hybrid DFT (HSE06) run on c-silicon, Be_Si, charge -1, spin 1/2, about Cs symmetry, nucleus: Si with 4 Si at 2.36 to 2.37 Å, 5.8 Å from the atom with the most spin (remark: probably depends on the cell's size; the isotropic part lacks core polarization) finished: ²⁹Si A-tensor principal component of least magnitude = -4.70 MHz, intermediate-magnitude principal value of the ²⁹Si hyperfine tensor = -4.82 MHz, ²⁹Si A-tensor eigenvalue of greatest magnitude = -17.8 MHz
hybrid DFT (HSE06) run on zinc-blende SiGe, Mn_i, an ordered alloy, charge +1, spin 2, about C3v symmetry, nucleus: Si with 4 Ge at 2.39 to 2.46 Å and 1 Mn at 2.52 Å, 2.52 Å from the atom with the most spin, mean of 3 alike (remark: the isotropic part lacks core polarization) finished: ²⁹Si A-tensor principal component of least magnitude = 4.53 MHz, intermediate-magnitude principal value of the ²⁹Si hyperfine tensor = 4.82 MHz, ²⁹Si A-tensor eigenvalue of greatest magnitude = 7.37 MHz
hybrid DFT (HSE06) run on β-silicon nitride [P63/m], (C_Si + Ti_Si) complex, charge -1, spin 1/2, about Cs symmetry, nucleus: Si with 4 N at 1.67 to 1.75 Å, 3.01 Å from the atom with the most spin, mean of 2 alike (remark: the isotropic part lacks core polarization) finished: ²⁹Si A-tensor principal component of least magnitude = -16.0 MHz, intermediate-magnitude principal value of the ²⁹Si hyperfine tensor = -16.4 MHz, ²⁹Si A-tensor eigenvalue of greatest magnitude = -20.4 MHz
hybrid DFT (HSE06) run on 3C-silicon carbide [F-43m], Ag_Si, 3C polytype, charge -1, spin 1, about C3v symmetry, nucleus: Si with 4 C at 1.82 to 1.89 Å, 1.82 Å from the atom with the most spin, mean of 3 alike (remark: the isotropic part lacks core polarization) finished: ²⁹Si A-tensor principal component of least magnitude = 9.87 MHz, intermediate-magnitude principal value of the ²⁹Si hyperfine tensor = 9.91 MHz, ²⁹Si A-tensor eigenvalue of greatest magnitude = 10.4 MHz
hybrid DFT (HSE06) run on zircon-type ZrSiO4, (V_O + V_O) complex, charge -3, spin 1/2, about C1 symmetry, nucleus: Si with 4 O at 1.59 to 1.64 Å, 3.21 Å from the atom with the most spin (remark: the isotropic part lacks core polarization) finished: ²⁹Si A-tensor principal component of least magnitude = -16.9 MHz, intermediate-magnitude principal value of the ²⁹Si hyperfine tensor = -17.2 MHz, ²⁹Si A-tensor eigenvalue of greatest magnitude = -20.6 MHz
hybrid DFT (HSE06) run on hafnium orthosilicate [I41/amd], (P_Si + Ti_Hf) complex, charge -3, spin 1, about C1 symmetry, nucleus: Si with 4 O at 1.60 to 1.63 Å, 3.49 Å from the atom with the most spin (remark: the isotropic part lacks core polarization) finished: ²⁹Si A-tensor principal component of least magnitude = -3.84 MHz, intermediate-magnitude principal value of the ²⁹Si hyperfine tensor = -4.57 MHz, ²⁹Si A-tensor eigenvalue of greatest magnitude = -5.40 MHz
hybrid DFT (HSE06) run on wurtzite aluminum nitride, (Li_Al + Si_Al) complex, charge 0, spin 1/2, about C1 symmetry, nucleus: Si with 4 N at 1.71 to 1.80 Å, part of the defect, 3.78 Å from the atom with the most spin (remark: the isotropic part lacks core polarization) finished: ²⁹Si A-tensor principal component of least magnitude = 0.52 MHz, intermediate-magnitude principal value of the ²⁹Si hyperfine tensor = 1.26 MHz, ²⁹Si A-tensor eigenvalue of greatest magnitude = 1.29 MHz
hybrid DFT (HSE06) run on Si2N2O [Cmc21], C on N's site next to P on Si's site, charge +1, spin 1/2, about C1 symmetry, nucleus: Si with 1 O at 1.62 Å, 2 N at 1.71 to 1.72 Å and 1 C at 1.83 Å, 1.83 Å from the atom with the most spin, mean of 2 alike (remark: the isotropic part lacks core polarization) finished: ²⁹Si A-tensor principal component of least magnitude = 32.2 MHz, intermediate-magnitude principal value of the ²⁹Si hyperfine tensor = 33.2 MHz, ²⁹Si A-tensor eigenvalue of greatest magnitude = 35.4 MHz
hybrid DFT (HSE06) run on A-lanthanum(III) oxide, (Si_La + Sr_La) complex, charge +1, spin 1/2, about C1 symmetry, nucleus: Si with 4 O at 1.65 to 1.67 Å, part of the defect, 3.4 Å from the atom with the most spin (remark: a lower, rearranged state exists; the isotropic part lacks core polarization) finished: ²⁹Si A-tensor principal component of least magnitude = 1.82 MHz, intermediate-magnitude principal value of the ²⁹Si hyperfine tensor = 3.00 MHz, ²⁹Si A-tensor eigenvalue of greatest magnitude = 3.24 MHz
hybrid DFT (HSE06) run on monoclinic hafnium dioxide [P21/c], (Si_Hf + Zr_Hf) complex, charge -1, spin 1/2, about C1 symmetry, nucleus: Si with 3 O at 1.67 to 1.70 Å, part of the defect and with the most spin (remark: the isotropic part lacks core polarization) finished: ²⁹Si A-tensor principal component of least magnitude = -1685 MHz, intermediate-magnitude principal value of the ²⁹Si hyperfine tensor = -1686 MHz, ²⁹Si A-tensor eigenvalue of greatest magnitude = -1866 MHz